Relaxed structures from a DFT study of CH3CH adsorbed on Al-terminated NiAl(100)

They can include metastable forms and reference structures, such as a clean host or a free molecule. Learned potentials proposed many of the starting structures, and made any amorphous part.

A slab (Al48C2H4Ni36), relaxed in rev-vdW-DF2 with the first 48 atoms held:
90
Lattice="10.3862 0 0 -3.9947 9.5872 0 0 0 25" pbc="T T F"
Al 1.997 0.4 6
Al 5.992 1.198 6
Al -0.399 1.997 6
Al 3.595 2.796 6
Al 7.59 3.595 6
Al 1.198 4.394 6
Al 5.193 5.193 6
Al -1.198 5.992 6
Al 2.796 6.791 6
Al 6.791 7.59 6
Al 0.399 8.389 6
Al 4.394 9.188 6
Ni 0 0 7.44
Ni 3.995 0.799 7.44
Ni 7.989 1.598 7.44
Ni 1.598 2.397 7.44
Ni 5.593 3.196 7.44
Ni -0.799 3.995 7.44
Ni 3.196 4.794 7.44
Ni 7.19 5.593 7.44
Ni 0.799 6.392 7.44
Ni 4.794 7.19 7.44
Ni -1.598 7.989 7.44
Ni 2.397 8.788 7.44
Al 1.997 0.4 8.881
Al 5.992 1.198 8.881
Al -0.399 1.997 8.881
Al 3.595 2.796 8.881
Al 7.59 3.595 8.881
Al 1.198 4.394 8.881
Al 5.193 5.193 8.881
Al -1.198 5.992 8.881
Al 2.796 6.791 8.881
Al 6.791 7.59 8.881
Al 0.399 8.389 8.881
Al 4.394 9.188 8.881
Ni 0 0 10.321
Ni 3.995 0.799 10.321
Ni 7.989 1.598 10.321
Ni 1.598 2.397 10.321
Ni 5.593 3.196 10.321
Ni -0.799 3.995 10.321
Ni 3.196 4.794 10.321
Ni 7.19 5.593 10.321
Ni 0.799 6.392 10.321
Ni 4.794 7.19 10.321
Ni -1.598 7.989 10.321
Ni 2.397 8.788 10.321
Al 2.016 0.425 11.786
Al 6.002 1.192 11.769
Al -0.353 2.002 11.775
Al 3.593 2.798 11.774
Al 7.6 3.588 11.769
Al 1.185 4.399 11.771
Al 5.191 5.194 11.774
Al -1.241 5.985 11.776
Al 2.786 6.801 11.771
Al 6.775 7.564 11.786
Al 0.39 8.43 11.776
Al 4.408 9.143 11.776
Ni 8.086 1.534 13.191
Ni 5.584 3.201 13.179
Ni 3.195 4.794 13.185
Ni 0.699 6.458 13.213
Ni -1.625 8.008 13.219
Ni -3.957 9.563 13.228
Ni 4.02 0.907 13.34
Ni -0.809 3.99 13.266
Ni 7.101 5.528 13.34
Ni 2.397 8.8 13.266
Ni 1.695 2.452 13.358
Ni 4.78 7.079 13.359
Al 2.007 0.397 14.635
Al 6.077 1.228 14.59
Al -0.349 1.986 14.605
Al 7.595 3.506 14.59
Al 1.181 4.476 14.572
Al -1.256 5.996 14.611
Al 2.714 6.775 14.573
Al 6.797 7.582 14.635
Al 0.374 8.44 14.611
Al 4.425 9.145 14.604
Al 3.649 2.871 14.808
Al 5.146 5.114 14.808
C 4.449 3.958 16.324
H 5.306 3.387 16.73
H 2.733 5.1 17.071
C 3.598 4.525 17.455
H 3.186 3.733 18.103
H 4.17 5.213 18.101

A slab (Al48C2H4Ni36), relaxed in rev-vdW-DF2 with the first 48 atoms held:
90
Lattice="10.3862 0 0 -3.9947 9.5872 0 0 0 25" pbc="T T F"
Al 1.997 0.4 6
Al 5.992 1.198 6
Al -0.399 1.997 6
Al 3.595 2.796 6
Al 7.59 3.595 6
Al 1.198 4.394 6
Al 5.193 5.193 6
Al -1.198 5.992 6
Al 2.796 6.791 6
Al 6.791 7.59 6
Al 0.399 8.389 6
Al 4.394 9.188 6
Ni 0 0 7.44
Ni 3.995 0.799 7.44
Ni 7.989 1.598 7.44
Ni 1.598 2.397 7.44
Ni 5.593 3.196 7.44
Ni -0.799 3.995 7.44
Ni 3.196 4.794 7.44
Ni 7.19 5.593 7.44
Ni 0.799 6.392 7.44
Ni 4.794 7.19 7.44
Ni -1.598 7.989 7.44
Ni 2.397 8.788 7.44
Al 1.997 0.4 8.881
Al 5.992 1.198 8.881
Al -0.399 1.997 8.881
Al 3.595 2.796 8.881
Al 7.59 3.595 8.881
Al 1.198 4.394 8.881
Al 5.193 5.193 8.881
Al -1.198 5.992 8.881
Al 2.796 6.791 8.881
Al 6.791 7.59 8.881
Al 0.399 8.389 8.881
Al 4.394 9.188 8.881
Ni 0 0 10.321
Ni 3.995 0.799 10.321
Ni 7.989 1.598 10.321
Ni 1.598 2.397 10.321
Ni 5.593 3.196 10.321
Ni -0.799 3.995 10.321
Ni 3.196 4.794 10.321
Ni 7.19 5.593 10.321
Ni 0.799 6.392 10.321
Ni 4.794 7.19 10.321
Ni -1.598 7.989 10.321
Ni 2.397 8.788 10.321
Al -0.378 1.984 11.74
Al 7.57 3.61 11.74
Al 2.018 0.387 11.798
Al 5.975 1.201 11.76
Al 3.595 2.795 11.8
Al 1.214 4.39 11.762
Al 5.173 5.207 11.798
Al -1.208 6.005 11.762
Al 2.807 6.785 11.797
Al 6.79 7.589 11.8
Al 0.39 8.396 11.797
Al 4.403 9.173 11.76
Ni 10.38 0.011 13.229
Ni 8.017 1.639 13.161
Ni 1.588 2.399 13.244
Ni 5.605 3.194 13.229
Ni -0.827 3.953 13.151
Ni 7.196 5.585 13.244
Ni 0.796 6.387 13.179
Ni 2.403 8.797 13.181
Ni 4.017 0.744 13.388
Ni 3.163 4.843 13.369
Ni 4.735 7.19 13.388
Ni -1.539 7.978 13.37
Al 1.964 0.411 14.645
Al 6.058 1.21 14.57
Al -0.411 2.005 14.612
Al 3.597 2.801 14.618
Al 7.601 3.587 14.612
Al 1.125 4.387 14.586
Al 5.217 5.167 14.645
Al -1.176 5.922 14.586
Al 6.795 7.593 14.618
Al 4.38 9.253 14.57
Al 2.72 6.837 14.794
Al 0.473 8.335 14.795
C 1.563 7.535 16.313
H 0.993 6.681 16.725
H 2.71 9.251 17.059
C 2.133 8.387 17.442
H 2.819 7.814 18.089
H 1.341 8.801 18.091

A slab (Al48C2H4Ni36), relaxed in rev-vdW-DF2 with the first 48 atoms held:
90
Lattice="10.3862 0 0 -3.9947 9.5872 0 0 0 25" pbc="T T F"
Al 1.997 0.4 6
Al 5.992 1.198 6
Al -0.399 1.997 6
Al 3.595 2.796 6
Al 7.59 3.595 6
Al 1.198 4.394 6
Al 5.193 5.193 6
Al -1.198 5.992 6
Al 2.796 6.791 6
Al 6.791 7.59 6
Al 0.399 8.389 6
Al 4.394 9.188 6
Ni 0 0 7.44
Ni 3.995 0.799 7.44
Ni 7.989 1.598 7.44
Ni 1.598 2.397 7.44
Ni 5.593 3.196 7.44
Ni -0.799 3.995 7.44
Ni 3.196 4.794 7.44
Ni 7.19 5.593 7.44
Ni 0.799 6.392 7.44
Ni 4.794 7.19 7.44
Ni -1.598 7.989 7.44
Ni 2.397 8.788 7.44
Al 1.997 0.4 8.881
Al 5.992 1.198 8.881
Al -0.399 1.997 8.881
Al 3.595 2.796 8.881
Al 7.59 3.595 8.881
Al 1.198 4.394 8.881
Al 5.193 5.193 8.881
Al -1.198 5.992 8.881
Al 2.796 6.791 8.881
Al 6.791 7.59 8.881
Al 0.399 8.389 8.881
Al 4.394 9.188 8.881
Ni 0 0 10.321
Ni 3.995 0.799 10.321
Ni 7.989 1.598 10.321
Ni 1.598 2.397 10.321
Ni 5.593 3.196 10.321
Ni -0.799 3.995 10.321
Ni 3.196 4.794 10.321
Ni 7.19 5.593 10.321
Ni 0.799 6.392 10.321
Ni 4.794 7.19 10.321
Ni -1.598 7.989 10.321
Ni 2.397 8.788 10.321
Al 2.011 0.355 11.775
Al 6.01 1.224 11.786
Al -0.39 1.991 11.769
Al 3.642 2.801 11.775
Al 7.588 3.597 11.774
Al 1.208 4.387 11.769
Al 5.179 5.198 11.77
Al -1.201 5.993 11.774
Al 2.754 6.784 11.776
Al 6.781 7.601 11.77
Al 0.383 8.363 11.786
Al 4.384 9.229 11.776
Ni 4.032 0.774 13.228
Ni 1.694 2.333 13.19
Ni -0.808 4.001 13.18
Ni 7.187 5.595 13.185
Ni 4.694 7.257 13.214
Ni 2.37 8.806 13.219
Ni 0 0.014 13.265
Ni 8.015 1.706 13.34
Ni 3.184 4.788 13.265
Ni 0.71 6.326 13.34
Ni 5.69 3.25 13.358
Ni -1.611 7.879 13.357
Al 2.027 0.358 14.604
Al 6.002 1.196 14.635
Al -0.315 2.028 14.591
Al 3.645 2.785 14.604
Al 1.204 4.304 14.591
Al 5.174 5.274 14.571
Al 2.739 6.795 14.612
Al 6.71 7.577 14.571
Al 0.406 8.38 14.635
Al 4.369 9.24 14.612
Al 7.643 3.671 14.808
Al -1.246 5.915 14.807
C -1.947 4.762 16.322
H -1.093 4.192 16.735
H 6.722 5.911 17.055
C 7.583 5.334 17.446
H 7.162 4.545 18.093
H -2.235 6.022 18.095
